hexagonal GeSiBr in #194, temperature: 300, bands: hse06, carriers: electrons, doping: 19 by strained cells' levels (r2SCAN, without spin-orbit coupling) → conduction-band deformation potential 7.2 eV
rhombohedral InTe (indium monotelluride) in #160, (0001) facet by r2SCAN+rVV10 → specific surface energy 0.12 J m⁻²
monoclinic CaCuOI2 in #12, spin polarization neglected by r2SCAN+rVV10 → density 4.77 g/cm3, cohesive energy 3.65 eV per atom
Mg5SeS4 in I-4m2, temperature: 300, grain: 20 by Boltzmann equation in PET-MAD, on a structure that the potential relaxed and DFT didn't → mean phonon thermal conductivity κ_ph at 300 K and 20 nm grain size from the Boltzmann transport equation with a machine-learned interatomic potential 5.49 W/m·K